DFT results

Q: What does HSE give for NaGeF2Br [P2_1/m, monoclinic]?
A: The average distance d_avg from Ge to the 4 nearest atoms is 2.234 angstrom.

Q: What does r²SCAN give for a C substitutional on P in ZnSnPSb [I2_12_12_1, orthorhombic] (1 out of 8)?
A: The lattice constant a is 5.869 angstrom, the b is 5.896 angstrom, the c is 12.04 angstrom, the average distance from the dopant site to its 4 nearest neighbors is 2.132 angstrom and the per-atom volume change ΔV/V0 is -2.961 %.

Task: estimate the r²SCAN result for a Si substitutional on O in hexagonal perovskite BaNiO3 (1 out of 18).
Answer: average distance from the dopant site to its 2 nearest neighbors 1.575 angstrom and per-atom volume change ΔV/V0 5.161 %

Q: What does r²SCAN give for ZrSiC2 [P3m1, trigonal]?
A: The lattice constant a is 3.380 angstrom and the c is 5.402 angstrom.

Q: What does LDA give for a Zn substitutional on Ge (site 1 of 2) in Ni2Ge [P-62m, hexagonal] (1 out of 9)?
A: The N(E) within ~0.4 eV of EF is 0.684 states/eV per atom.

Q: What does r²SCAN give for Mg5In6Ga(001) surface [Immm, orthorhombic] (13.5 Å thick layer)?
A: The electron work function is 4.02 eV.

Task: estimate the HSE result for a neutral Au-on-In antisite defect (site 4 of 4) in Au5Ag3In6Sn2 [Pmm2, orthorhombic] (32-site supercell).
Answer: N(E) within ~0.4 eV of EF 0.295 states/eV per atom

Task: estimate the optB88-vdW result for a (11-20) film of SrCu (about 8 Å thick, with Ag for the outermost Cu).
Answer: electron work function 3.15 eV